First-principles data

With r²SCAN, we obtain for an O atom (bonded to 2 In and 1 Zn; 3.57 Å from the defect) at interstitial H (charge -1; as a hydroxyl; nearest metals Ga at 2.4 Å, In at 2.6 Å, In at 2.7 Å, Ga at 2.7 Å and Ga at 2.9 Å) in amorphous InGaZnO₄ with a low mass density of 5.53 g cm⁻³ (remark: such values missed their lab check; a learned potential made the glass; metals trap two of the electrons, and in HSE06 such forms are almost never as stable as charge +1) a nuclear quadrupole coupling constant C_Q of ¹⁷O of 2.91 MHz and a ηQ of 0.64.